First-principles data

Compound	Space group	Theory	Result
Fe2PS3	Pm	r2SCAN	plasma frequency 1.25 eV; square root of the mean-square Fermi velocity 3.01 ×10⁵ m/s; ρ·λ 99.8 ×10⁻¹⁶ Ω m²; lowest free-carrier plasma energy 0.74 eV; highest plasma frequency ωp in any direction 1.71 eV; ρλ along the most favorable axis 61.2 ×10⁻¹⁶ Ω m²
Y5ZrRh6	Immm	r2SCAN	average Bader volume per Y atom 14.5 Å³; average Bader volume per Zr atom 13.9 Å³; average Bader volume per Rh atom 24.8 Å³
Fr2KAm2Si4O14	Cmmm	r2SCAN	minimum silicon–oxygen bond distance d_min 1.61 Å; minimum americium–oxygen bond distance d_min 2.11 Å; minimum potassium–oxygen bond distance d_min 2.86 Å; minimum francium–oxygen bond distance d_min 3.25 Å
Ca3Mg3Zn8	Immm	r2SCAN	energy width ΔE of the hyperbolic window 0.00 eV; average imaginary part of the interband relative permittivity (800–2500 nm) 51